{"formula": "gas-phase dissociative electron attachment e⁻ + TeH(NEtMe) → Te(NEtMe)⁻ + H", "xc": "ωB97M-V//ωB97X-D3(BJ)", "remark": "not checked against measurements", "E_th (thermochemical, 0 K) [eV]": 0.87}
{"formula": "freestanding (001)-oriented Hf0.5Zr0.5O2 thin film 6 cation layers thick, cut from the ferroelectric orthorhombic Pca2_1 phase", "case": "c as the polar axis, Hf layers alternating with Zr layers, 26 Å² surface cell with 3 H2O added to each side and 1 H⁺ removed from the positive side and placed on the negative side", "xc": "PBEsol on r2SCAN+rVV10 geometries", "remark": "not checked against measurements; rough, as the bare film leaves this phase", "energy change per cell on H2O uptake, relative to the bare film (negative if favourable) [eV]": -7.289}
{"formula": "non-crystalline InGaZnO4", "case": "O atom (bonded to 1 In and 2 Ga at 1.82 to 2.18 Å), defect-free quenched configuration #6", "xc": "r2SCAN with semicore states", "remark": "such values missed their lab check; a learned potential made the glass", "¹⁷O NMR quadrupolar coupling parameter C_Q [MHz]": 4.99}
{"formula": "Ge", "sg": "Fd-3m", "case": "interstitial He at the intrinsic stacking fault on (111), charge 0", "xc": "r2SCAN (VASP)", "remark": "not checked against measurements", "segregation energy at the lowest-energy site in the fault (negative = bound) [eV]": -0.278}
{"formula": "reaction Al(acac)(CH3)2* → Al(acac)(CH3)* + CH3* on Al-terminated θ-CuAl2(001)", "case": "acac: acetylacetonate", "xc": "rev-vdW-DF2", "transition-state Al–C bond length for the bond being broken [angstrom]": 2.72, "imaginary frequency of the transition state (magnitude, rigid slab) [cm⁻¹]": 102, "transition-state net Bader charge of the adsorbate [e]": -2.19, "zero-point energy correction to the forward activation energy [eV]": -0.01}
{"formula": "interstitial H in amorphous Ga-Zn-O with an Ga/Zn atomic ratio of 5/1", "case": "average over sites", "xc": "HSE06 (relaxed in HSE06)", "remark": "a learned potential made the glass; not checked against measurements; leaves out levels buried in the valence band, so may be too shallow; some of its traps are shallow in r2SCAN, and may ionise in a larger cell", "filled Kohn-Sham defect level relative to the conduction band minimum (charge -1, as a hydroxyl beside two trapped electrons) [eV]": -2.01}
{"formula": "wurtzite GaN", "sg": "P6_3mc, #186", "case": "Ga monovacancy, charge 0, spin 3/2, about C3v symmetry, nucleus: Ga with 4 N at 1.94 to 1.95 Å, 4.41 Å from the atom with the most spin, mean of 6 alike", "xc": "r2SCAN on HSE06 geometries", "remark": "the isotropic part lacks core polarization; in a test radical the isotropic part was over 25% off the all-electron value", "isotropic hyperfine parameter a(⁶⁹Ga) [MHz]": -2.97, "⁶⁹Ga anisotropic hyperfine parameter b (A∥ = a + 2b) [MHz]": 0.23}
{"formula": "amorphous Si3N4 with 4.3 NH2 and 4.3 NH per nm²", "case": "reaction [C4H6O2]H* + RuO4 → [C4H6O2]ORuO2(OH)* at a full inhibitor layer of butanoic acid (bound by nPrCOOH + NH2* → C4H7O2* + NH3; 4.3 per nm²), 1.16 nm² cell, gas at 10 Pa", "xc": "transition-state theory on optB88-vdW//r2SCAN+rVV10", "remark": "not checked against measurements; its edge-sharing tetrahedra may be unusually reactive; one patch of a glass that a learned potential made; the slab has a lower form; with estimated vibrations", "Arrhenius activation energy E_a with the adsorbed state as initial state, T = 250 °C [eV]": 1.09, "log10 k_fwd (k_fwd in s⁻¹, adsorbed reactant) at 250 °C": 1.9, "log10(k_−1/s⁻¹) for the reverse step at 250 °C": -2.9, "decadic logarithm of the reaction probability per incident molecule at 250 °C": -8.4}
{"formula": "gas-phase dissociative electron attachment e⁻ + InMe3(OH2) → InMe3⁻ + H2O", "xc": "B2GP-PLYP-D3(BJ)//ωB97X-D3(BJ)", "remark": "not checked against measurements", "E_th (thermochemical, 0 K) [eV]": 0.18}
{"formula": "the reaction TiI4* + AlCl2* → AlCl2I* + TiI3* on Al-terminated γ-TiAl(110)", "xc": "harmonic transition-state theory on optB88-vdW//rev-vdW-DF2", "remark": "the same calculation in rev-vdW-DF2 missed its lab check on barriers; an adsorbed state has a lower form, perhaps behind a barrier; DFT didn't follow the whole path", "log10 of the forward reaction rate per site in s⁻¹ at unit coverages and 200 °C": 11.0, "log10 of the forward reaction rate per site in s⁻¹ at unit coverages and 300 °C": 11.2, "log10 of the forward reaction rate per site in s⁻¹ at unit coverages and 400 °C": 11.3}
{"formula": "perovskite SrTiO3 with 1 Hf for Ti in 4 formula units", "case": "(001) film clamped to the lattice of SrVO3, space group P4, pseudocubic axes a ≤ b", "xc": "PBEsol on r2SCAN+rVV10 geometries", "remark": "not checked against measurements; for one orientation of the dopants", "average Born effective charge of Sr along the a axis [e]": 2.47, "mean Sr BEC along b [e]": 2.47, "mean strontium Born dynamical charge along c [e]": 2.68, "average Born effective charge of Hf along the a axis [e]": 6.40, "mean Hf BEC along b [e]": 6.40, "mean hafnium Born dynamical charge along c [e]": 6.10}
{"formula": "BN", "sg": "F-43m, #216", "case": "Zn at the B position, defect conc. 1E20/cm3, q = +1, 2 unpaired e⁻, excl. free-carrier scattering", "xc": "HSE06 (partly with r2SCAN force constants) + T-matrix and Boltzmann transport", "remark": "the same calculation in r2SCAN missed its lab check on dopants that give free carriers; the defect's scattering is probably a little low; leaves out scattering by the defect's spin or reorientation; rough, as its spin state depends on the k-points", "lattice thermal conductivity at room temperature with defect scattering from force-constant changes only [W/m·K]": 402}
{"formula": "wurtzite GaN doped with 33.3% In on the cation sites", "case": "(0001) film, -2% biaxial strain, one Ga32In16N48 SQS", "xc": "DFT-r2SCAN", "remark": "not checked against measurements", "ε_⊥(0) relative to c at fixed strain": 10.22, "c-axis static dielectric constant, strain-clamped": 11.65}
{"formula": "single Ag atom on suspended 1H-MoS2 monolayer with a nearest opposite-face pair of S vacancies at 4% biaxial tension", "xc": "r2SCAN+rVV10", "remark": "this method missed its lab check", "−ΔE_ads at the most stable site, relative to the free atom [eV]": 3.01, "saddle-point energy for passing through, measured from the free-atom limit [eV]": -1.32, "lowest-energy-site energy with respect to bulk silver [eV]": 0.15, "ΔE_TS for passing through the sheet (ref. bulk Ag) [eV]": 1.84, "ΔE at the most stable site, relative to an adatom on the defect-free sheet [eV]": -1.89, "relative energy of the pass-through transition state (zero: adatom on pristine sheet) [eV]": -0.20}
{"formula": "amorphous Ta2O5 with 4.7 OH per nm²", "case": "reaction O-H* + HfCl4 → O-HfCl3* + HCl at a full inhibitor layer of (dimethylamino)trimethylsilane (bound by SiMe3(NMe2) + H* → SiC3H9* + C2H7N; 3.9 per nm²), 1.27 nm² cell, gas at 10 Pa", "xc": "transition-state theory on r2SCAN+rVV10", "remark": "not checked against measurements; a higher saddle may lie on the way; an unconfirmed saddle; one patch of a glass that a learned potential made; the slab has a lower form; with estimated vibrations", "base-10 logarithm of the Arrhenius A factor for reaction from the adsorbed precursor state in s⁻¹ at 250 °C": 12.1, "log10 k_fwd (k_fwd in s⁻¹, adsorbed reactant) at 250 °C": -14.3}
{"formula": "one Mn atom on free-standing pristine monolayer 1T-HfS2", "xc": "rev-vdW-DF2 on r2SCAN+rVV10 geometries", "remark": "the same calculation in r2SCAN+rVV10 missed its lab check; may not be converged", "−ΔE_ads at the most stable site, relative to the free atom [eV]": 2.56, "saddle-point energy for passing through, measured from the free-atom limit [eV]": 0.14}